Q: What does ωB97M-V//ωB97X-D3(BJ) give for gaseous TiI2 (name: titanium diiodide)?
A: The contribution of titanium 3d atomic orbitals to the molecular orbital that loses an electron on vertical ionization is 66 %, the contribution of titanium 4s atomic orbitals to the molecular orbital that loses an electron on vertical ionization is 26 %, the contribution of iodine 5p atomic orbitals to the molecular orbital that loses an electron on vertical ionization is 5 % and the hole-orbital RMS radius (vertical ionisation) is 1.4 angstrom.

Task: estimate the ωB97M-V//ωB97X-D3(BJ) result for gaseous Ti(NEtMe)3 (name: tris(ethylmethylamido)titanium).
Answer: contribution of titanium 3d atomic orbitals to the molecular orbital that loses an electron on vertical ionization 77 %, contribution of titanium 4s atomic orbitals to the molecular orbital that loses an electron on vertical ionization 15 % and hole-orbital RMS radius (vertical ionisation) 1.3 angstrom

Task: estimate the ωB97M-V//ωB97X-D3(BJ) result for gaseous TiCl2(OH) (name: dichloro(hydroxo)titanium).
Answer: contribution of titanium 3d atomic orbitals to the molecular orbital that loses an electron on vertical ionization 79 %, contribution of titanium 4s atomic orbitals to the molecular orbital that loses an electron on vertical ionization 12 %, share of the vertical-ionization hole orbital not accounted for by the isolated atoms' occupied shells 7 % and hole-orbital RMS radius (vertical ionisation) 1.1 angstrom

Task: estimate the ωB97M-V//ωB97X-D3(BJ) result for gaseous Ti(NH2)2(NMe2) (name: diamido(dimethylamido)titanium).
Answer: contribution of titanium 3d atomic orbitals to the molecular orbital that loses an electron on vertical ionization 78 %, contribution of titanium 4s atomic orbitals to the molecular orbital that loses an electron on vertical ionization 16 % and hole-orbital RMS radius (vertical ionisation) 1.2 angstrom

Q: What does ωB97M-V//ωB97X-D3(BJ) give for gaseous TiBr2 (name: titanium dibromide)?
A: The contribution of titanium 3d atomic orbitals to the molecular orbital that loses an electron on vertical ionization is 61 %, the contribution of titanium 4s atomic orbitals to the molecular orbital that loses an electron on vertical ionization is 30 %, the contribution of bromine 4p atomic orbitals to the molecular orbital that loses an electron on vertical ionization is 5 % and the hole-orbital RMS radius (vertical ionisation) is 1.4 angstrom.

Q: What does ωB97M-V//ωB97X-D3(BJ) give for gaseous TiCl2(NH3) (name: amminedichlorotitanium)?
A: The contribution of titanium 3d atomic orbitals to the molecular orbital that loses an electron on vertical ionization is 74 %, the contribution of titanium 4s atomic orbitals to the molecular orbital that loses an electron on vertical ionization is 19 %, the share of the vertical-ionization hole orbital not accounted for by the isolated atoms' occupied shells is 4 % and the hole-orbital RMS radius (vertical ionisation) is 1.4 angstrom.

Task: estimate the ωB97M-V//ωB97X-D3(BJ) result for gaseous TiCp2Cl (name: chlorobis(cyclopentadienyl)titanium).
Answer: contribution of titanium 3d atomic orbitals to the molecular orbital that loses an electron on vertical ionization 87 %, contribution of carbon 2p atomic orbitals to the molecular orbital that loses an electron on vertical ionization 5 % and hole-orbital RMS radius (vertical ionisation) 1.2 angstrom

Q: What does ωB97M-V//ωB97X-D3(BJ) give for gaseous TiCl3 (name: titanium trichloride)?
A: The contribution of titanium 3d atomic orbitals to the molecular orbital that loses an electron on vertical ionization is 79 %, the contribution of titanium 4s atomic orbitals to the molecular orbital that loses an electron on vertical ionization is 10 %, the contribution of chlorine 3p atomic orbitals to the molecular orbital that loses an electron on vertical ionization is 4 %, the share of the vertical-ionization hole orbital not accounted for by the isolated atoms' occupied shells is 6 % and the hole-orbital RMS radius (vertical ionisation) is 1.1 angstrom.

Task: estimate the ωB97M-V//ωB97X-D3(BJ) result for gaseous Ti(OMe)3 (name: trimethoxotitanium).
Answer: contribution of titanium 3d atomic orbitals to the molecular orbital that loses an electron on vertical ionization 76 %, contribution of titanium 4s atomic orbitals to the molecular orbital that loses an electron on vertical ionization 17 %, share of the vertical-ionization hole orbital not accounted for by the isolated atoms' occupied shells 5 % and hole-orbital RMS radius (vertical ionisation) 1.2 angstrom